DFT results

Task: estimate the r2SCAN+rVV10 result for triclinic AlSO4F (space group P-1).
Answer: interband spacing to the next-higher band at the electron band edge 1.92 eV, minimum splitting between the top two valence bands near the VBM 0.05 eV, m_h* along the lightest direction 2.17 m0, hole effective mass in the heaviest direction 49.54 m0, magnitude of the exchange splitting of the valence band edge 0.00 eV and energy separation between the highest and second-highest valence bands at the VBM k-point 0.18 eV